Computed values

With LDA, we obtain for ZrAu₂ in No. 139 a total magnetic moment per atom of 0.00 μB per atom.
With r²SCAN-L, we obtain for B20 CoSi a volume per atom of 10.7 Å^3/atom.